* langasite Ba3Fe3Si2TaO14, up-up-down spin configuration: hybrid DFT (HSE06) largest spin moment on one atom 4.145 μB, energy relative to the parallel start -18.14 meV per Fe atom
* Sn5MnV2Si (#5): DFT (PBEsol) theoretical band gap 0.00 eV